Task: estimate the r2SCAN+U result for V₂CoO₅ (space group No. 15).
Answer: lead of the best altermagnetic order over the best other -17.2 meV per magnetic atom

Task: estimate the r2SCAN+U result for VFeSiO₅ (space group No. 15).
Answer: lead of the best altermagnetic order over the best other 0.0 meV per magnetic atom

Q: What does r2SCAN+U give for Mo₂ZnO₄ (space group No. 227)?
A: The lead of the best altermagnetic order over the best other is -4.3 meV per magnetic atom.

Q: What does r2SCAN+U give for InCu₆O₈ (space group No. 225)?
A: The lead of the best altermagnetic order over the best other is -15.0 meV per magnetic atom.

Task: estimate the r2SCAN+U result for nickel(II) molybdate (space group No. 109).
Answer: lead of the best altermagnetic order over the best other -6.2 meV per magnetic atom

Task: estimate the r²SCAN result for PtFeSi₂ (space group No. 31).
Answer: lead of the best altermagnetic order over the best other -28.9 meV per magnetic atom

Task: estimate the r2SCAN+U result for VTiO₄ (space group No. 20).
Answer: lead of the best altermagnetic order over the best other -19.9 meV per magnetic atom

Task: estimate the r2SCAN+U result for VAlO₃ (space group No. 161).
Answer: lead of the best altermagnetic order over the best other -29.5 meV per magnetic atom